Computed values

formula & method & remark & static dielectric constant \\
\hline
amorphous La–Si–Hf–Al–O (23.3 at.% La, 8.6 at.% Si, 3.4 at.% Hf, 2.3 at.% Al and 62.4 at.% O) & r2SCAN & a learned potential made the glass & 17.9 \\